Compound	Space group	System	Functional	sum of Cd atomic spin populations [electrons]	sum of Ga atomic spin populations [electrons]	sum of N atomic spin populations [electrons]	sum of P atomic spin populations [electrons]
wurtzite GaN	P63mc	Cd on Ga's site next to P on N's site, charge 0, spin 1/2, about Cs symmetry	r²SCAN on HSE06 geometries	0.09	0.02	0.44	0.45